r²SCAN run on Mg3MoO6 [R-3] finished: hole mass (in the ab plane) = 7.5 m_e, hole mass (along c) = 5.5 m_e
r2SCAN+rVV10 run on C13H15ClO [P-1] finished: hole mass (at 4° from [111]) = 6.3 m_e, hole mass (at 9° from [1−11]) = 12 m_e
r2SCAN+rVV10 run on palladium ruthenium chloride PdRuCl6 [C2/m] finished: hole mass (normal to the bc plane) = 0.48 m_e, hole mass (along c) = 3.9 m_e
r²SCAN run on sodium protactinium oxide Na3PaO4 [Fmmm] finished: hole mass (along b) = 1.2 m_e, hole mass (along a) = 3.3 m_e, hole mass (along c) = 4.4 m_e
r²SCAN run on lead aluminum oxide PbAl4O7 [Pmn2_1] finished: hole mass (along b) = 1.9 m_e, hole mass (along c) = 3.1 m_e, hole mass (along a) = 5.2 m_e
r²SCAN run on yttrium silver indium sulfide YAg2InS4 [Imma] finished: hole mass (along c) = 0.41 m_e, hole mass (along a) = 1.1 m_e, hole mass (along b) = 1.1 m_e
r2SCAN+rVV10 run on PtCr2O8 [C2/m] finished: hole mass (along b) = 0.98 m_e, hole mass (normal to the ab plane) = 3.1 m_e
r²SCAN run on Sr4V2O4(Se2O5)(SeO3)4 [Fdd2] finished: hole mass (along c) = 5.6 m_e, hole mass (along a) = 8.7 m_e, hole mass (along b) = 8.8 m_e
r2SCAN+rVV10 run on C10H10BrO5P [P-1] finished: hole mass (at 5° from [1−10]) = 1.9 m_e, hole mass (at 14° from [110]) = 8.3 m_e, hole mass (at 10° from the normal to the ab plane) = 14 m_e
r2SCAN+rVV10 run on YBr2F [Immm] finished: hole mass (along b) = 1.4 m_e, hole mass (along c) = 3.1 m_e, hole mass (along a) = 3.7 m_e
r2SCAN+U run on barium chromium fluoride BaCrF4 [I4/mcm] finished: hole mass (in the ab plane) = 15 m_e
r2SCAN+rVV10 run on C7H6AgN5 [P2_1/c] finished: hole mass (at 8° from the normal to the bc plane) = 5.6 m_e, hole mass (along b) = 20 m_e, hole mass (at 8° from c) = 36 m_e
r²SCAN run on Lu4Te4O26S4 [P-1] finished: hole mass (at 5° from the normal to the ab plane) = 4.9 m_e, hole mass (at 8° from the normal to the bc plane) = 9.2 m_e, hole mass (at 8° from b) = 22 m_e
r²SCAN run on BiTaO4 [P-1] finished: hole mass (at 22° from c) = 0.77 m_e, hole mass (at 21° from a) = 1.7 m_e, hole mass (at 7° from the normal to the ac plane) = 14 m_e
r2SCAN+U run on NiTi2(PO4)3 [R-3c] finished: hole mass (in the ab plane) = 10 m_e, hole mass (along c) = 6.4 m_e
r2SCAN+rVV10 run on RbTlGeS3 [C2/m] finished: hole mass (along b) = 0.61 m_e, hole mass (at 2° from [10−1]) = 1.8 m_e, hole mass (at 21° from the normal to the ab plane) = 4.1 m_e